According to LDA, Li3Ag2Cu in Amm2 has a calculated electronic band gap of 0.00 eV.

According to RS-DDH, SeO2 in Pmc2_1 has a calculated electronic band gap of 5.96 eV.

According to LDA, ScMnGe (001) in P4/nmm (film 13.4 angstroms in thickness) has a calculated electronic band gap of 0.00 eV.

According to PBEsol, Sc2Ge2Te5 in Cm has a calculated electronic band gap of 0.51 eV.

At the HSE06 level, MgV2Ir3 (110) in P4/mmm (film 9.9 angstroms in thickness) shows a calculated electronic band gap of 0.00 eV.

According to HSE06, Ga2Al8P4Sb5As in C2 has a calculated electronic band gap of 1.41 eV.

At the HSE06 level, a (010) thin film of NbPd2 (thickness ≈ 10 Å, Ag substituted for the outermost Pd) shows a calculated electronic band gap of 0.00 eV.

At the HSE06 level, Cd2Hg2SiGeSe8 in C2 shows a calculated electronic band gap of 1.81 eV.